Relaxed structures from a DFT study of the reaction N2O* → NO* + N* on Rh(111) precovered with 1.9 (MeCp) per nm²

They can include metastable forms and reference structures, such as a clean host or a free molecule. Learned potentials proposed many of the starting structures, and made any amorphous part.

A slab (C18H21Rh100), relaxed in rev-vdW-DF2 with the first 50 atoms held:
139
Lattice="13.4753 0 0 -6.7377 11.67 0 0 0 25" pbc="T T F"
Rh 0 1.556 6
Rh 2.695 1.556 6
Rh 5.39 1.556 6
Rh 8.085 1.556 6
Rh 10.78 1.556 6
Rh -1.347 3.89 6
Rh 1.348 3.89 6
Rh 4.043 3.89 6
Rh 6.738 3.89 6
Rh 9.433 3.89 6
Rh -2.695 6.224 6
Rh 0 6.224 6
Rh 2.695 6.224 6
Rh 5.39 6.224 6
Rh 8.085 6.224 6
Rh -4.043 8.558 6
Rh -1.347 8.558 6
Rh 1.348 8.558 6
Rh 4.043 8.558 6
Rh 6.738 8.558 6
Rh -5.39 10.892 6
Rh -2.695 10.892 6
Rh 0 10.892 6
Rh 2.695 10.892 6
Rh 5.39 10.892 6
Rh 1.348 0.778 8.2
Rh 4.043 0.778 8.2
Rh 6.738 0.778 8.2
Rh 9.433 0.778 8.2
Rh 12.128 0.778 8.2
Rh 0 3.112 8.2
Rh 2.695 3.112 8.2
Rh 5.39 3.112 8.2
Rh 8.085 3.112 8.2
Rh 10.78 3.112 8.2
Rh -1.347 5.446 8.2
Rh 1.348 5.446 8.2
Rh 4.043 5.446 8.2
Rh 6.738 5.446 8.2
Rh 9.433 5.446 8.2
Rh -2.695 7.78 8.2
Rh 0 7.78 8.2
Rh 2.695 7.78 8.2
Rh 5.39 7.78 8.2
Rh 8.085 7.78 8.2
Rh -4.043 10.114 8.2
Rh -1.347 10.114 8.2
Rh 1.348 10.114 8.2
Rh 4.043 10.114 8.2
Rh 6.738 10.114 8.2
Rh 10.78 0.003 10.348
Rh 1.345 7 10.348
Rh 6.741 7 10.348
Rh 0.01 0.013 10.385
Rh 2.703 0.004 10.381
Rh 5.383 0.004 10.382
Rh 8.073 0.011 10.382
Rh -1.331 2.322 10.37
Rh 1.351 2.333 10.378
Rh 4.043 2.325 10.381
Rh 6.735 2.329 10.376
Rh 9.42 2.327 10.369
Rh -2.696 4.668 10.361
Rh 0.015 4.661 10.366
Rh 2.69 4.653 10.384
Rh 5.397 4.651 10.379
Rh 8.067 4.66 10.372
Rh -4.044 7.017 10.369
Rh -1.347 7.021 10.373
Rh 4.042 6.994 10.354
Rh -5.373 9.34 10.379
Rh -2.693 9.34 10.376
Rh -0.016 9.34 10.382
Rh 2.691 9.339 10.353
Rh 5.397 9.34 10.354
Rh 10.781 1.533 12.507
Rh -1.37 3.909 12.498
Rh 4.047 3.93 12.504
Rh 9.46 3.902 12.5
Rh -2.702 6.194 12.5
Rh 0.02 6.236 12.507
Rh 5.39 6.247 12.522
Rh 8.065 6.236 12.514
Rh 2.699 6.251 12.522
Rh 1.367 8.549 12.521
Rh 6.715 8.547 12.521
Rh 4.042 8.558 12.531
Rh -5.426 10.873 12.504
Rh 0.03 10.871 12.505
Rh 2.713 10.877 12.521
Rh 5.369 10.878 12.524
Rh 2.692 1.558 12.586
Rh 5.393 1.557 12.591
Rh -2.697 10.889 12.591
Rh -0.024 1.548 12.729
Rh 8.107 1.55 12.698
Rh 1.344 3.914 12.701
Rh 6.744 3.915 12.729
Rh -4.061 8.54 12.701
Rh -1.332 8.541 12.726
C 5.883 1.809 14.628
C 2.23 1.851 14.625
C -2.714 10.339 14.628
C 7.253 1.249 14.686
C 0.876 1.262 14.706
C 8.195 2.332 14.729
C 2.035 3.317 14.684
C 6.044 3.276 14.708
C 0.627 3.597 14.732
C -3.431 8.079 14.731
C -3.888 9.441 14.687
C -1.529 9.457 14.707
C -0.11 2.309 14.78
C 7.443 3.611 14.779
C -1.947 8.081 14.778
H 7.464 0.247 15.063
H 0.7 0.256 15.096
H 9.2 2.249 15.146
H 5.26 3.929 15.098
H 2.801 3.998 15.061
H -4.01 7.255 15.149
H -4.86 9.766 15.062
H -0.569 9.803 15.099
H 5.088 1.328 15.206
H 3.041 1.4 15.204
H 11.359 2.981 15.215
H 0.2 4.509 15.151
H 9.024 5.018 15.217
H -1.534 6.005 15.21
H -2.726 11.267 15.206
H 11.594 1.217 15.375
H 7.376 5.691 15.377
H -0.119 7.084 15.369
C 12.067 2.198 15.531
C 7.992 4.792 15.533
C -1.205 7.008 15.527
H -1.222 2.325 16.615
H 8.009 4.565 16.616
H -1.407 7.106 16.611
